When an N atom (bonded to 2 C, and to Ti of the surface) of intact adsorbed pyridine on bare TiN(100) surface (surface coverage 0.86 nm⁻²) is calculated with PBEsol ΔSCF on r2SCAN+rVV10 geometries (remark: its lab check passed, but had no case like this), the N 1s core-level binding energy (CLBE, Fermi-level reference, aligned to one measured peak) is 397.94 eV and the ΔEB(N 1s) relative to the substrate line is 0.51 eV.
We ran LAK on r2SCAN geometries on the 3C polytype of SiC (F-43m) with aluminum substituting for 6.25% of the silicon at a dopant density of 3.0×10²¹ cm⁻³ (neutral dopants on a regular lattice, r2SCAN cell of the dopant-free crystal, SOC off) (remark: not checked against measurements) and found that its dopant scattering strength for holes 0.17 eV from the band edge at scattering vector 1.02 Å⁻¹, as rms matrix element times cell volume is 42 eV Å³.
When HfCp(NMe2)3 adsorbed on amorphous SiO2 with 4.1 Si-CH3 per nm² (molecularly adsorbed at 0.69 per nm²) is calculated with RPBE-D3//r2SCAN+rVV10 (remark: not checked against measurements; one small patch, and a learned potential made the glass), the adsorption energy, negative when adsorption is favourable is -0.83 eV.
When AlMe2Cl adsorbed on GaAs(110), with one OH on each top Ga and one H on each top As (coverage 0.74 per nm², reacted: AlC2H8OCl (with H2O from the surface, on Ga)) is calculated with ωB97M-V//r2SCAN+rVV10 (remark: not checked against measurements; counts from the monomer, though the vapour can be largely dimers; the surface is metastable, as it has a lower form; other products may be lower), the reactive adsorption energy from the gas (negative if exothermic) is -2.03 eV.
When a Si atom (bonded to 1 H at 1.46 Å and 3 O at 1.61 to 1.65 Å; bonded to the added H; 1.8 Å into the amorphous SiO2 from the interface) at interstitial H (charge -1; 3.0 Å into the amorphous SiO2 from the interface) in a stack of a-HfO2/a-SiO2 stack is calculated with r2SCAN ΔSCF on HSE06 geometries (remark: atoms' shifts narrowly missed their lab check; one small model of the interface; includes a wider rearrangement of the stack; the frozen core made Si's shifts 12% too large in test molecules), the defect-induced shift in the Si 2p binding energy of the same atom is -1.03 eV.
When one strontium atom on free-standing graphene with a six-atom hole (one ring) whose 6 rim atoms each carry one hydrogen atom is calculated with rev-vdW-DF2 on r2SCAN+rVV10 geometries (remark: the same calculation in r2SCAN+rVV10 missed its lab check), the depth of the deepest binding site below the free-atom energy (positive if bound) is 1.01 eV, the energy at the top of the pass-through barrier, relative to the atom far from the sheet is 0.71 eV, the energy of the most strongly bound site measured from the adatom state on the pristine sheet is -0.08 eV and the transition-state energy for passing through the sheet, relative to an adatom on the pristine sheet is 1.64 eV.
When boron- and fluorine-doped TiO2 anatase (1 B in place of titanium and 1 F in place of oxygen in 8 formula units) (stress-free P1 structure, lowest-energy arrangement identified, parent anatase axes, a ≤ b) is calculated with PBEsol on r2SCAN+rVV10 geometries (remark: not checked against measurements), the a-axis Born effective charge averaged over the F atoms is -0.87 e, the site-averaged b-axis Born effective charge of fluorine is -3.80 e, the mean F Born charge Z* parallel to the c axis is -0.75 e, the a-axis Born effective charge averaged over the O atoms is -2.94 e, the site-averaged b-axis Born effective charge of oxygen is -2.58 e and the mean O Born charge Z* parallel to the c axis is -2.75 e.
When an O atom (bonded to 3 Ga; 2.55 Å from the defect) at an O vacancy (charge 0; the missing O was bonded to 3 Ga; nearest metals Ga at 1.1 Å, Ga at 1.7 Å, Ga at 2.6 Å, Ga at 3.1 Å and Ga at 3.5 Å) in Ga2O3 in the amorphous phase is calculated with LAK on r2SCAN geometries (remark: such values missed their lab check; a learned potential made the glass), the C_Q(¹⁷O) is 5.07 MHz.
We ran optB88-vdW//rev-vdW-DF2 on SiH2 adsorbed on Co/Si-terminated CoSi(100) precovered with 12.8 Si per nm² (1.17 nm² cell) (remark: the same calculation in rev-vdW-DF2 missed its lab check on clean surfaces) and found that its formation energy with SiH4(g) and H2(g) as reference states is -0.32 eV and its adsorption energy penalty vs. the clean surface (positive = weaker binding) is 0.43 eV.
We ran PBE0-D3(BJ) on r2SCAN+rVV10 geometries on the reaction Si-C + H2 → Si-H + H-C of one molecule with one Si-C bond in SiBCN glass (H atomic fraction 8%, model stoichiometry Si28B24N54C8H10) (at one 1.77 Å bond picked for a low transition state and for a low product, with the attacked Si bonded to 2 N and 1 C, and the leaving C to 1 B and 2 Si at angles of 110° and 117° to the bond) (remark: the same calculation in r2SCAN+rVV10 missed its lab check on reaction energies; the glass is a bond-switching model; other bonds change too; this glass's gap and easiest reactions may be those of defects; the attacked bond doesn't fully break) and found that its reaction energy ΔE referenced to the isolated molecule and the bare glass, negative if favorable is -2.18 eV.
When a shorted capacitor of polar (Pca21) ZrO2 (001) between VO2-ended SrVO3(001) electrodes (8 cation planes thick, cubic perovskite SrVO3 strained to fit the film, abrupt single-domain model, polarization counted from cubic fluorite) is calculated with RPBE on r2SCAN+rVV10 geometries (remark: the same calculation in HSE06 missed its lab check; the electrode is strained by up to 6.3%; an electrode reconstructed; sensitive to spin), the n-type SBH (polarization away from the interface) is 1.13 eV, the EC − EF at the interface that the polarisation points towards is 2.18 eV, the Φp (P pointing away from the interface) is 2.83 eV and the hole SBH at the interface on the head side of the polarization vector is 1.79 eV.
When wurtzite AlN with B on 4.17% of the cation sites and La on 4.17% of the cation sites (stress-free, one quasi-random Al44B2La2N48 cell, single domain) is calculated with r2SCAN+rVV10, the clamped-ion contribution to the piezoelectric constant e33 is -0.49 C/m2, the e33 − e33^(0), with e33^(0) the clamped-ion term is 2.06 C/m2 and the clamped-ion elastic constant C33 is 463 GPa.
When the reaction Si-F + HCl → Si-Cl + HF of one molecule with one Si-F bond in fluorine-doped silicate glass (SiOF) with 7 at% F (Si36F8O68 supercell) (for one reaction site picked to give a low-energy product, where F bonded to 1 Si is displaced from Si bonded to 1 F and 3 O, breaking a 1.58 Å bond) is calculated with rev-vdW-DF2 on r2SCAN+rVV10 geometries (remark: barely checked against measurements; the glass is a bond-switching model; probably about 0.2 eV too low, to judge by coupled cluster on molecules), the TS energy (relative to the isolated molecule and bare glass) is 1.38 eV and the transition-state energy above the molecule's lowest state beside the bond is 1.76 eV.
We ran CCSD(T)//ωB97X-D3(BJ) on the gas-phase EI fragmentation pathway SnH2Cl2 + e⁻ → SnHCl2 + H⁺ + 2e⁻ (remark: not checked against measurements) and found that its thermochemical threshold at 0 K is 16.68 eV.
When the gas-phase abstraction TaF5 + SiH3 → TaF4 + SiH3F is calculated with r2SCAN-D4//ωB97X-D3(BJ) (remark: the same calculation in ωB97M-V missed its lab check on transition metals' reaction enthalpies; strong spin-orbit coupling is left out), the ΔrH(298 K) is -26.1 kJ mol⁻¹.
We ran GGA-PBEsol on wurtzite ZnO doped with 8.33% Be on the cation sites (zero external stress, single Zn44Be4O48 SQS cell, concerted ferroelectric switching via layered hexagonal geometry) (remark: the same calculation in r2SCAN+rVV10 missed its lab check; real films switch at far lower fields) and found that its intrinsic Ec from the steepest slope of the path (forward) is 22.4 MV/cm and its theoretical intrinsic coercivity from the steepest slope of the polarization-reversal path, backward is 22.2 MV/cm.
When the reaction O-H* + Mo(NMe2)4 → O-Mo(NMe2)3* + HNMe2 (Mo(NMe2)4 = tetrakis(dimethylamido)molybdenum) at a full inhibitor layer of (dimethylamino)trimethylsilane (bound by SiMe3(NMe2) + H* → SiC3H9* + C2H7N; 2.7 per nm²) on OH-terminated amorphous Al2O3 (7.2 OH nm⁻²) (in-plane cell area 1.11 nm², pressure of the gas 10 Pa) is calculated with transition-state theory on optB88-vdW//r2SCAN+rVV10 (remark: not checked against measurements; one patch of a glass that a learned potential made; the slab has a lower form; with estimated vibrations), the log10 k_fwd (k_fwd in s⁻¹, adsorbed reactant) at 250 °C is -14.1.
We ran HSE06 (partly with r2SCAN force constants) + T-matrix and Boltzmann transport on the point defect Sn_Si in β-Si3N4 (charge state -2, off-site Sn (interstitial–vacancy-like), free-carrier scattering neglected, defect concentration 1×10²⁰ cm⁻³) (remark: the same calculation in r2SCAN missed its lab check on dopants that give free carriers; the defect's scattering is probably a little low; this method makes the pure crystal's conductivity far too high) and found that its ⟨τph-def⁻¹⟩ at 2 THz is 4.0 ns⁻¹, its ⟨τph-def⁻¹⟩ at 3 THz is 230 ns⁻¹, its ⟨τph-def⁻¹⟩ at 4 THz is 81 ns⁻¹, its ⟨τph-def⁻¹⟩ at 6 THz is 140 ns⁻¹, its ⟨τph-def⁻¹⟩ at 8 THz is 200 ns⁻¹ and its ⟨τph-def⁻¹⟩ at 12 THz is 160 ns⁻¹.
We ran ωB97M-V/SMD//B3LYP-D4 with no outer waters on the monoanion [TaF4(OH)2]⁻ in water solution (octahedral, spin multiplicity 1) and found that its min. Ta-F Wiberg bond order (WBO) is 0.63, its largest Ta–F Wiberg bond order is 0.65 and its Wiberg index for the tantalum–hydroxide bond is 0.88.
When the point defect F_O in rutile TiO2 (P42/mnm) (charge 0, spin 1/2, about Cs symmetry, nucleus: Ti with 6 O at 1.91 to 2.03 Å, 3.54 Å from the atom with the most spin) is calculated with r2SCAN on HSE06 geometries (remark: hardly checked against measurements for such a metal; much of the isotropic part may be the PAW potential's error; the orbital term is left out, and may be large; in a test radical the isotropic part was over 25% off the all-electron value), the A_iso(⁴⁷Ti) is -2.85 MHz.
We ran TASK on r2SCAN geometries on SiGe (F-43m) with 6.25% of the Si atoms replaced by B (1.5×10²¹ cm⁻³) (ordered alloy, periodically repeated neutral dopants, lattice constants fixed at the undoped r2SCAN values, no SOC) (remark: not checked against measurements) and found that its hole Fermi energy (Ev − EF) with the acceptors replaced by host atoms and their holes compensated by jellium is 0.499 eV.
We ran transition-state theory on PBE0-D3(BJ) on the gas-phase reaction PH2(tBu) + H2O → PH(tBu)(OH) + H2 (remark: not checked against measurements; the barrier from the reactants' complex may be much higher) and found that its common logarithm of the pseudo-unimolecular rate constant in s⁻¹ at 200 °C with the co-reactant at 100 Pa is -24.9, its common logarithm of the pseudo-unimolecular rate constant in s⁻¹ at 300 °C with the co-reactant at 100 Pa is -20.1 and its common logarithm of the pseudo-unimolecular rate constant in s⁻¹ at 400 °C with the co-reactant at 100 Pa is -16.8.
We ran r²SCAN on an In atom (with a share of the trapped electrons; neighbours O at 2.13, 2.16, 2.17 and 2.39 Å; nearest metal Zn at 2.88 Å; 1.91 Å from the defect) at an O vacancy (charge 0; the missing O was bonded to 2 In and 2 Zn; nearest metals Zn at 1.6 Å, In at 1.9 Å, In at 2.2 Å, Zn at 2.4 Å and In at 3.5 Å) in a-InGaZnO (In:Ga:Zn = 2:1:1) (remark: a learned potential made the glass) and found that its change in atomic-sphere s occupancy Δns (same atom, with the defect minus without) is 0.11.
When the polar Pca2₁ phase of Hf0.5Zr0.5O2 with 6.25 cat.% La and compensating vacancies on 1.56% of O sites (ε = -3% (biaxial), (001) film, Hf15Zr15La2O63 SQS supercell, uniform P reversal, spacer and polar layers trading places) is calculated with GGA-PBEsol (remark: not checked against measurements), the polarization reversal barrier is 60.7 meV per formula unit, the energy of the switched state referenced to the as-built state, dopants staying on the same sites is 44.8 meV per formula unit and the ferroelectric polarization Ps along c, half of the total reversal 2P_s is 58.8 μC/cm².
When gaseous HfPhCl3 (name: trichloro(phenyl)hafnium) is calculated with ωB97M-V//ωB97X-D3(BJ) (remark: not checked against measurements), the vertical ionization energy is 9.41 eV, the AIE is 8.99 eV, the EA_vert is 0.69 eV, the adiabatic electron affinity is 0.98 eV and the vertical detachment energy of the anion is 1.83 eV.
We ran r²SCAN on an O atom (bonded to 3 Ga; 2.83 Å from the defect) at an O vacancy holding two H (charge +2; as one H on metal and a hydroxyl; the missing O was bonded to 3 Ga; nearest metals Ga at 2.0 Å, Ga at 2.2 Å, Ga at 2.6 Å, Ga at 3.2 Å and Ga at 3.4 Å) in non-crystalline In-Ga oxide of metal composition In:Ga = 1:5 (remark: such values missed their lab check; a learned potential made the glass) and found that its C_Q(¹⁷O) is 5.53 MHz and its quadrupolar asymmetry parameter ηQ is 0.23.
We ran r²SCAN on an O atom (bonded to 2 In and 2 Zn; 3.36 Å from the defect) at interstitial H (charge -1; as H on metal; nearest metals Zn at 1.8 Å, In at 1.8 Å, Ga at 2.3 Å, Zn at 2.6 Å and In at 3.5 Å) in a-InGaZnO (In:Ga:Zn = 3:1:2) (remark: such values missed their lab check; a learned potential made the glass; usually not the lowest form at this charge) and found that its C_Q(¹⁷O) is -2.25 MHz and its quadrupolar asymmetry parameter ηQ is 0.09.
We ran r2SCAN-D4/SMD//B3LYP-D4 with no outer waters on the reaction [Au(H2O)2]⁺ + C3H3N2⁻ ⇌ [Au(C3H4N2)(OH)] + H2O in water (ligand, in any protonation state: imidazole) (remark: the same calculation in ωB97M-V/SMD missed its lab check; the method's mean absolute error on like measurements is 8.8 log units) and found that its log₁₀ K_bind (25 °C) is 30.9.
We ran HSE06 (partly with r2SCAN force constants) + T-matrix and Boltzmann transport on the point defect O_N in wurtzite GaN (defect charge +1, concentration 1e20 cm⁻³, carrier-phonon scattering not included) (remark: the same calculation in r2SCAN missed its lab check on dopants that give free carriers; the defect's scattering is probably a little low) and found that its mean phonon scattering rate at 1 THz due solely to defect-induced IFC changes is 0.0045 ns⁻¹, its mean phonon scattering rate at 1.5 THz due solely to defect-induced IFC changes is 0.026 ns⁻¹, its mean phonon scattering rate at 2 THz due solely to defect-induced IFC changes is 0.097 ns⁻¹, its mean phonon scattering rate at 3 THz due solely to defect-induced IFC changes is 0.86 ns⁻¹, its mean phonon scattering rate at 4 THz due solely to defect-induced IFC changes is 9.3 ns⁻¹ and its mean phonon scattering rate at 6 THz due solely to defect-induced IFC changes is 20 ns⁻¹.
We ran B2GP-PLYP-D3(BJ)//ωB97X-D3(BJ) on the gas-phase ion-pair formation e⁻ + WHCl5 → WHCl4⁺ + Cl⁻ + e⁻ (remark: not checked against measurements) and found that its thermochemical threshold at 0 K is 6.81 eV.
We ran LDA on Si-substituted anatase TiO2 (1 Si on Ti sites per 8 formula units) ((101) film at +2% biaxial strain, space group Cm, the ideal anatase cell's axes) (remark: the same calculation in r2SCAN+rVV10 missed its lab check; r2SCAN+rVV10 missed a lab check of how strain shifts anatase's soft mode) and found that its soft-mode frequency along the a axis is 288 cm^-1, its soft-mode wavenumber along b is 151 cm^-1, its soft-mode wavenumber along c is 233 cm^-1, its soft-mode fraction of the ionic dielectric constant along a is 0.24, its soft-mode fraction of the ionic dielectric constant along b is 0.14 and its relative weight of the soft mode in the phonon part of the permittivity (E ∥ c) is 0.10.
We ran HSE06 ΔSCF on an O atom (bonded to 3 In at 2.05 to 2.16 Å; 2.5 Å from the defect's centre; 2.7 Å into the amorphous In2O3 from the interface) at an O vacancy with added NH (charge +2; 1.3 Å into the amorphous In2O3 from the interface) in a stack of a-HfO2/a-In2O3 stack (remark: atoms' shifts narrowly missed their lab check; one small model of the interface; includes a wider rearrangement of the stack) and found that its core-level shift (CLS) of O 1s from its mean binding energy inside the pristine (defect-free) amorphous In2O3 is 0.04 eV.